Simulation summary

DFT-LDA run on ordered Hf0.5Zr1.5ZnIn (space group I4mm) (remark: doubtful: it includes the strain energy of another functional's geometry) finished: energy relative to the composition-weighted average of Zr2ZnIn and Hf2ZnIn in their P4/mmm forms = -1.169 meV/atom